Calculations on Ti on Si's site next to interstitial O in 4H-SiC in P63mc (4H polytype, charge -1, spin 1/2, on the quasi-cubic site of Si, about Cs symmetry, nucleus: C with 4 Si at 1.86 to 1.92 Å, 4.7 Å from the atom with the most spin) with DFT-HSE06 (remark: this charge is never the stable one; sensitive to the k-mesh) yield a smallest-magnitude principal value of the ¹³C hyperfine tensor of 23.5 MHz, a principal ¹³C hyperfine coupling constant of intermediate magnitude of 23.5 MHz, a ¹³C hyperfine tensor eigenvalue with the largest absolute value of 26.4 MHz and a core-polarization correction to the ¹³C Fermi-contact hyperfine coupling of -0.32 MHz.